{"compound": "CrTiCN", "space_group": "P4mm", "method": "SevenNet-l3i5 (machine-learned potential)", "bulk modulus [GPa]": 211}
{"compound": "Co7Cu3", "space_group": "P-6m2", "method": "EAM (force field)", "bulk modulus [GPa]": 158}
{"compound": "tetragonal ZrIn2Al", "space_group": "I4/mmm", "method": "PET-OMat-S (machine-learned potential)", "bulk modulus [GPa]": 84}
{"compound": "triclinic TlInAs2P4Se12", "space_group": "P1", "method": "MACE-MPA-0 (machine-learned potential)", "bulk modulus [GPa]": 6}
{"compound": "monoclinic Ba3Hf2ZrP6", "space_group": "C2/m", "method": "r²SCAN", "bulk modulus [GPa]": 76}
{"compound": "Y2Rh2In", "space_group": "Immm", "method": "SevenNet-l3i5 (machine-learned potential)", "bulk modulus [GPa]": 102}
{"compound": "hexagonal Sr3Ni", "space_group": "P6322", "method": "r²SCAN", "bulk modulus [GPa]": 18}
{"compound": "MgZnGe3O8", "space_group": "Cm", "method": "SevenNet-l3i5 (machine-learned potential)", "bulk modulus [GPa]": 139}
{"compound": "monoclinic Si2Se", "space_group": "P21/m", "method": "rev-vdW-DF2", "remark": "doubtful: it relaxed to a cell whose proportions differ from the given one's by over 8%", "bulk modulus [GPa]": 39}
{"compound": "monoclinic Hg2Zn8S2Te7Se", "space_group": "C2", "method": "Stillinger-Weber (force field)", "bulk modulus [GPa]": 62}
{"compound": "monoclinic Ti8Pd2CoCu", "space_group": "C2/m", "method": "EAM (force field)", "bulk modulus [GPa]": 127}
{"compound": "monoclinic Y2Ag2Ga3", "space_group": "C2/m", "method": "r²SCAN", "bulk modulus [GPa]": 85}
{"compound": "rhombohedral Ta2NbIn2Se6", "space_group": "R32", "method": "GGA-PBEsol", "bulk modulus [GPa]": 55}
{"compound": "orthorhombic Mn6Co5Ga", "space_group": "Cmmm", "method": "PET-OMat-S (machine-learned potential)", "bulk modulus [GPa]": 157}
{"compound": "triclinic ZnCu2Al2Te6", "space_group": "P1", "method": "PET-OMat-S (machine-learned potential)", "bulk modulus [GPa]": 31}
{"compound": "trigonal Zr12ON3", "space_group": "P312", "method": "MACE-MPA-0 (machine-learned potential)", "bulk modulus [GPa]": 127}
{"compound": "monoclinic Ca2ZnNSb", "space_group": "P21/m", "method": "r²SCAN", "bulk modulus [GPa]": 56}
{"compound": "tetragonal Ir3RhCo4Al8", "space_group": "P4/mmm", "method": "MACE-MPA-0 (machine-learned potential)", "bulk modulus [GPa]": 211}
{"compound": "BeCd3Te3Se", "space_group": "R3m", "method": "PET-MAD-S 1.6 (machine-learned potential)", "bulk modulus [GPa]": 44}
{"compound": "trigonal In2Al4P5As", "space_group": "P3m1", "method": "PET-OMat-S (machine-learned potential)", "bulk modulus [GPa]": 71}
{"compound": "Sr4Zn4BiAs3F4", "space_group": "I4mm", "method": "SevenNet-0 (machine-learned potential)", "bulk modulus [GPa]": 48}
{"compound": "Pt2SnBi", "space_group": "P-6m2", "method": "GGA-PBEsol", "bulk modulus [GPa]": 130}
{"compound": "Sn4BiAsP", "space_group": "P21/m", "method": "MACE-MPA-0 (machine-learned potential)", "remark": "doubtful: it relaxed to a cell whose proportions differ from the given one's by over 8%", "bulk modulus [GPa]": 42}
{"compound": "orthorhombic InGa4As4Sb", "space_group": "Imm2", "method": "PET-OMAD-S (machine-learned potential)", "bulk modulus [GPa]": 57}
{"compound": "tetragonal CdZn4S4Se", "space_group": "I-4m2", "method": "Stillinger-Weber (force field)", "bulk modulus [GPa]": 78}
{"compound": "tetragonal RuNbO4", "space_group": "I41md", "method": "SevenNet-l3i5 (machine-learned potential)", "bulk modulus [GPa]": 226}
{"compound": "orthorhombic Ca2GeS4", "space_group": "Fddd", "method": "GGA-PBEsol", "bulk modulus [GPa]": 49}
{"compound": "monoclinic Sc3Mn2IrSn2Ge", "space_group": "Pm", "method": "PET-OMat-S (machine-learned potential)", "bulk modulus [GPa]": 84}
{"compound": "Ca3Ag3PSb2", "space_group": "P-62m", "method": "GGA-PBEsol", "bulk modulus [GPa]": 63}
{"compound": "TiFeIrGa", "space_group": "F-43m", "method": "MACE-MPA-0 (machine-learned potential)", "bulk modulus [GPa]": 198}
{"compound": "Mg2Cd2TeS3", "space_group": "Cm", "method": "MACE-MPA-0+D3(BJ) (machine-learned potential)", "bulk modulus [GPa]": 50}
{"compound": "tetragonal LaY4Au5", "space_group": "P4/mmm", "method": "GGA-PBEsol", "bulk modulus [GPa]": 92}